First-principles data

HSE06 on r2SCAN geometries gives an In atom (bonded to 6 O; 3.90 Å from the defect) at interstitial H (charge +1; as a hydroxyl; nearest metals Ga at 2.3 Å, Zn at 2.5 Å, Zn at 2.5 Å, In at 2.6 Å and Zn at 2.7 Å) in amorphous InGaZnO<sub>4</sub> (remark: such values missed their lab check, which had only other elements; a learned potential made the glass) a quadrupole coupling C_Q of ¹¹⁵In of 225 MHz.